Computed values

- monoclinic Ba35 Gd1 Ge15 In1 O4 [Pm, No. 6]: r2SCAN largest atomic moment 7.20 μB, magnetisation 0.00 T, lead of parallel spins over the best other order -1 meV per magnetic atom
- rhombohedral Ca6 Ir1 [R3̄, No. 148]: r2SCAN (remark: the magnetic order is undecided) largest atomic moment 0.09 μB, magnetisation 0.01 T, size of the spin polarisation at Fermi level 5 %
- tetragonal Co4 Pt1 [I4/m, No. 87]: r2SCAN largest atomic moment 2.04 μB, magnetisation 1.58 T, size of the spin polarisation at Fermi level 73 %, lead of parallel spins over the best other order 102 meV per magnetic atom
- trigonal Gd2 O6 Ru1 [P3̄, No. 147]: r2SCAN largest atomic moment 6.89 μB, magnetisation 0.00 T, size of the spin polarisation at Fermi level 1 %, lead of parallel spins over the best other order -5 meV per magnetic atom
- orthorhombic Ir1 Te4 W1 [Pmn2₁, No. 31]: r²SCAN+rVV10 (remark: the magnetic order is undecided) largest atomic moment 0.74 μB, magnetisation 0.00 T, size of the spin polarisation at Fermi level 34 %, lead of parallel spins over the best other order -3 meV per magnetic atom
- γ-iron(II) orthosilicate [Fd3̄m, No. 227]: r²SCAN+U largest atomic moment 3.50 μB, magnetisation 0.00 T, lead of parallel spins over the best other order -6 meV per magnetic atom; vs observed: Fe2SiO4 (fayalite, Pnma): ordered moment = 4 μB (for Fe, 10 K, M2 site, neutron diffraction)
- rhombohedral Co3 Ge6 Ni1 Te6 [R3̄, No. 148]: r2SCAN (remark: the magnetic order is undecided) largest atomic moment 0.24 μB, magnetisation 0.03 T, size of the spin polarisation at Fermi level 38 %, lead of parallel spins over the best other order 1 meV per magnetic atom
- orthorhombic Cu16 O24 Sn1 Sr7 [Pmm2, No. 25]: r²SCANh largest atomic moment 0.63 μB, magnetisation 0.00 T
- orthorhombic Cu1 O4 Y2 [Cmce, No. 64]: r²SCAN+U largest atomic moment 0.57 μB, magnetisation 0.00 T, lead of parallel spins over the best other order -157 meV per magnetic atom
- FeTi3O7 [P-1]: r2SCAN largest atomic moment 3.44 μB, magnetisation 0.00 T, lead of parallel spins over the best other order -5 meV per magnetic atom
- Ni22Ge7Se4 [Amm2]: r²SCAN+rVV10 (remark: the magnetic order is undecided) largest atomic moment 0.19 μB, magnetisation 0.01 T, size of the spin polarisation at Fermi level 6 %, lead of parallel spins over the best other order 0.0 meV per magnetic atom
- Ag11V12O36 [C2]: r2SCAN (remark: the magnetic order is undecided) largest atomic moment 0.10 μB, size of the spin polarisation at Fermi level 73 %, lead of parallel spins over the best other order 2 meV per magnetic atom